{"compound": "α-quartz SiO2(0001), 9.7 geminal silanols/nm², after 9.7 OH/nm² were exchanged for Cl", "system": "1.44 nm² surface cell", "method": "r²SCAN+rVV10", "remark": "a rebuilt layer, which a real surface needn't reach", "number of broken back bonds in the cell": 1}
{"compound": "amorphous oxide with a metal composition of In:Ga:Zn = 3:1:1", "system": "O atom (bonded to 2 In and 2 Zn; 3.07 Å from the defect) at an O vacancy holding one H (charge +1; as H on metal; the missing O was bonded to 2 In, 1 Ga and 1 Zn; nearest metals Ga at 1.9 Å, In at 2.4 Å, In at 2.5 Å, Zn at 2.6 Å and In at 3.4 Å)", "method": "HSE06 on r²SCAN geometries", "remark": "such values missed their lab check; a learned potential made the glass", "quadrupole coupling C_Q of ¹⁷O [MHz]": -2.68}